First-principles data

formula  space group  method  result
LaBi2Sb2  Cmcm  r2SCAN+rVV10  mean Bader charge (La) 1.48 e; mean Bader charge (Bi) 0.01 e; mean Bader charge (Sb) -0.75 e
Li2Cu2(SO4)3  C2/c  r2SCAN+U  mean Bader basin volume (Li) 3.3 Å³; mean Bader basin volume (Cu) 9.5 Å³; mean Bader basin volume (S) 3.5 Å³; mean Bader basin volume (O) 15.0 Å³